According to PBEsol, trigonal In5GaP5As [P3m1] has a shear modulus (Hill average) of 32.85 GPa, a Young's modulus (Hill average) of 84.63 GPa, an elastic constant C11 of 115.6 GPa, an elastic constant C12 of 43.93 GPa, an elastic constant C13 of 38.08 GPa and an elastic constant C33 of 128.3 GPa.

At the r²SCAN level, Hg2Ge2P3Sb [C2] shows a shear modulus (Hill average) of 33.06 GPa, a Young's modulus (Hill average) of 84.83 GPa, a Poisson's ratio (Hill average) of 0.283, a longitudinal speed of sound in a polycrystal of 4.113 km/s, a transverse speed of sound in a polycrystal of 2.263 km/s and an elastic Debye temperature of 258.7 K.

According to MACE-MPA-0 (machine-learned potential), Cd5S2Te3 [I-4m2] has a shear modulus (Hill average) of 13.27 GPa, a Young's modulus (Hill average) of 35.87 GPa, an elastic constant C11 of 63.34 GPa, an elastic constant C12 of 22.23 GPa, an elastic constant C13 of 35.43 GPa and an elastic constant C33 of 48.82 GPa.

According to PET-MAD-S 1.6 (machine-learned potential), rhombohedral Ga5P2As2Sb [R3m] has a shear modulus (Hill average) of 40.76 GPa, a Young's modulus (Hill average) of 101.0 GPa, an elastic constant C11 of 123.3 GPa, an elastic constant C12 of 37.48 GPa, an elastic constant C13 of 30.32 GPa and an elastic constant C33 of 139.0 GPa.

According to PET-MAD-S 1.6 (machine-learned potential), hexagonal Mo4MgGeC2 [P-6m2] has a shear modulus (Hill average) of 81.87 GPa, a Young's modulus (Hill average) of 205.2 GPa, an elastic constant C11 of 255.6 GPa, an elastic constant C12 of 71.03 GPa, an elastic constant C13 of 99.07 GPa and an elastic constant C33 of 200.4 GPa.

According to PBEsol, orthorhombic TaNbAsSb [Pmm2] has a shear modulus (Hill average) of 80.74 GPa, a Young's modulus (Hill average) of 207.5 GPa, a Poisson's ratio (Hill average) of 0.285, a longitudinal speed of sound in a polycrystal of 5.101 km/s, a transverse speed of sound in a polycrystal of 2.796 km/s and an elastic Debye temperature of 348.4 K.

According to PET-OMat-S (machine-learned potential), tetragonal Ba2SrLa3Ca6 [I4mm] has a shear modulus (Hill average) of 9.22 GPa, a Young's modulus (Hill average) of 23.14 GPa, a highest zone-centre vibration of the computed cell of 151.6 cm⁻¹, an energy of mixing from BaSr2Ca3 and BaLa2Ca3 in the P4/mmm structure of 13.23 meV/atom, a Poisson's ratio (Hill average) of 0.255 and a longitudinal speed of sound in a polycrystal of 2.994 km/s.

At the PET-OMAD-S (machine-learned potential) level, orthorhombic AgPdO2 [Pmmm] shows a shear modulus (Hill average) of 14.10 GPa, a Young's modulus (Hill average) of 40.80 GPa, a Poisson's ratio (Hill average) of 0.447, a longitudinal speed of sound in a polycrystal of 4.399 km/s, a transverse speed of sound in a polycrystal of 1.360 km/s and an elastic Debye temperature of 194.1 K.

According to PET-OMAD-S (machine-learned potential), tetragonal V2Ru3Zn [P4/mmm] has a shear modulus (Hill average) of 104.8 GPa, a Young's modulus (Hill average) of 272.9 GPa, an elastic constant C11 of 378.4 GPa, an elastic constant C12 of 182.3 GPa, an elastic constant C13 of 158.6 GPa and an elastic constant C33 of 325.3 GPa.

At the PBEsol level, orthorhombic PInO3 [Cmc21] shows a shear modulus (Hill average) of 43.36 GPa, a Young's modulus (Hill average) of 108.6 GPa, a highest zone-centre vibration of the computed cell of 1039 cm⁻¹, a Poisson's ratio (Hill average) of 0.252, a longitudinal speed of sound in a polycrystal of 5.226 km/s and a transverse speed of sound in a polycrystal of 3.010 km/s.

At the PBEsol level, orthorhombic IrAsTe [Pmn21] shows a shear modulus (Hill average) of 82.01 GPa, a Young's modulus (Hill average) of 207.6 GPa, a Poisson's ratio (Hill average) of 0.266, a longitudinal speed of sound in a polycrystal of 4.887 km/s, a transverse speed of sound in a polycrystal of 2.761 km/s and an elastic Debye temperature of 335.1 K.

At the PET-OMAD-S (machine-learned potential) level, cubic Ba2GaVO6 [Fm-3m] shows a shear modulus (Hill average) of 91.18 GPa, a Young's modulus (Hill average) of 230.3 GPa, an elastic constant C11 of 243.7 GPa, an elastic constant C12 of 120.7 GPa, an elastic constant C44 of 118.8 GPa and a Poisson's ratio (Hill average) of 0.263.

At the EAM (force field) level, hexagonal PtAg3 [P63/mmc] shows a shear modulus (Hill average) of 42.04 GPa, a Young's modulus (Hill average) of 114.4 GPa, an elastic constant C11 of 203.8 GPa, an elastic constant C12 of 117.4 GPa, an elastic constant C13 of 88.10 GPa and an elastic constant C33 of 232.9 GPa.

According to PBEsol, monoclinic Ra4SO3 [C2/m] has a shear modulus (Hill average) of 17.51 GPa, a Young's modulus (Hill average) of 45.68 GPa, a highest zone-centre vibration of the computed cell of 370.7 cm⁻¹, an energy of mixing from RaO and RaS in the P63/mmc structure of 80.03 meV/atom, a Poisson's ratio (Hill average) of 0.304 and a longitudinal speed of sound in a polycrystal of 2.838 km/s.

At the MACE-MPA-0 (machine-learned potential) level, monoclinic InGaAl2Sb4 [Cm] shows a shear modulus (Hill average) of 22.85 GPa, a Young's modulus (Hill average) of 59.15 GPa, a Poisson's ratio (Hill average) of 0.294, a Vickers hardness (empirical estimate) of 3.450 GPa, a longitudinal speed of sound in a polycrystal of 4.038 km/s and a transverse speed of sound in a polycrystal of 2.179 km/s.

According to PET-OMat-S (machine-learned potential), orthorhombic MnBi2 [Pnnm] (remark: not the ground state) has a shear modulus (Hill average) of 20.06 GPa, a Young's modulus (Hill average) of 53.29 GPa, a Poisson's ratio (Hill average) of 0.328, a longitudinal speed of sound in a polycrystal of 2.827 km/s, a transverse speed of sound in a polycrystal of 1.429 km/s and an elastic Debye temperature of 159.7 K.

According to PET-MAD-S 1.6 (machine-learned potential), tetragonal KHCl2 [I4/mcm] has a shear modulus (Hill average) of 9.80 GPa, a Young's modulus (Hill average) of 24.76 GPa, an elastic constant C11 of 35.60 GPa, an elastic constant C12 of 17.40 GPa, an elastic constant C13 of 9.50 GPa and an elastic constant C33 of 21.62 GPa.

According to rVV10, Bi2SSeTe [P21/m] has a shear modulus (Hill average) of 17.53 GPa, a Young's modulus (Hill average) of 44.39 GPa and a Poisson's ratio (Hill average) of 0.266.

According to MACE-MPA-0 (machine-learned potential), TaMoSi [Cmcm] has a shear modulus (Hill average) of 86.35 GPa, a Young's modulus (Hill average) of 232.1 GPa, a Poisson's ratio (Hill average) of 0.344, a longitudinal speed of sound in a polycrystal of 5.778 km/s, a transverse speed of sound in a polycrystal of 2.819 km/s and an elastic Debye temperature of 377.9 K.

According to SevenNet-0+D3(BJ) (machine-learned potential), tetragonal RbCsS [P4/nmm] has a shear modulus (Hill average) of 5.42 GPa, a Young's modulus (Hill average) of 14.57 GPa, an elastic constant C11 of 19.57 GPa, an elastic constant C12 of 13.75 GPa, an elastic constant C13 of 9.81 GPa and an elastic constant C33 of 36.90 GPa.

According to PET-OMat-S (machine-learned potential), orthorhombic NiSiGe [Pmn21] has a shear modulus (Hill average) of 41.35 GPa, a Young's modulus (Hill average) of 111.0 GPa, a Poisson's ratio (Hill average) of 0.342, a longitudinal speed of sound in a polycrystal of 5.358 km/s, a transverse speed of sound in a polycrystal of 2.623 km/s and an elastic Debye temperature of 358.2 K.

According to PET-OMAD-S (machine-learned potential), tetragonal MoRu3Al2 [P4/mmm] has a shear modulus (Hill average) of 108.9 GPa, a Young's modulus (Hill average) of 282.3 GPa, an elastic constant C11 of 326.8 GPa, an elastic constant C12 of 171.2 GPa, an elastic constant C13 of 184.1 GPa and an elastic constant C33 of 342.0 GPa.

According to MACE-MPA-0 (machine-learned potential), orthorhombic TaNb2W2Mo [Cmmm] has a shear modulus (Hill average) of 87.48 GPa, a Young's modulus (Hill average) of 237.5 GPa, a Poisson's ratio (Hill average) of 0.357, a longitudinal speed of sound in a polycrystal of 5.386 km/s, a transverse speed of sound in a polycrystal of 2.539 km/s and an elastic Debye temperature of 331.3 K.

According to Stillinger-Weber (force field), Hg4S3Te [Cm] has a shear modulus (Hill average) of 20.25 GPa, a Young's modulus (Hill average) of 54.63 GPa, a Poisson's ratio (Hill average) of 0.349, a longitudinal speed of sound in a polycrystal of 3.326 km/s, a transverse speed of sound in a polycrystal of 1.602 km/s and an elastic Debye temperature of 178.7 K.